HSE run on tetragonal ordered CdS0.8Se0.2 (I4/m, #87), uniaxially strained by -1% along [001] finished: calculated smallest direct gap = 1.367 eV, median energy of the optical transitions = 5.388 eV
r2SCAN50 run on Y2Ga4AlInN8 (Amm2) finished: calculated smallest direct gap = 5.380 eV, median energy of the optical transitions = 10.43 eV
SOGGA11-X run on Na3PSe4 (Pmn21), on the lattice of Ag3PSe4 finished: calculated smallest direct gap = 4.114 eV
HSE06+D3 run on rhombohedral P (R-3m, #166) finished: calculated smallest direct gap = 4.088 eV, hole mass (harmonic mean over directions) = 1.572 m_e; vs lab value: P (black phosphorus, Cmce): band gap 0.3 eV (direct), hole mass 0.427 m_e (single crystal, cyclotron mass, field perpendicular to ab plane, 1.3-3.2 meV, cyclotron resonance)
r2SCAN+SOC run on Rb3K2LiSb2 (R-3m) finished: calculated smallest direct gap = 1.157 eV
TASK run on triclinic C12H12N2Te2 (P-1, #2) finished: calculated smallest direct gap = 2.021 eV
evGW0@r2SCAN run on triclinic C12H14N4O6Zn (P-1, #2) finished: calculated smallest direct gap = 5.894 eV
HSE run on orthorhombic AuZnRbTe2 (Cmme, #67), under biaxial strain of +1.2% in the (010) plane finished: calculated smallest direct gap = 2.544 eV, energy relative to the unstrained cell = 0.768 meV/atom, mean in-plane stress, positive in tension = 0.327 GPa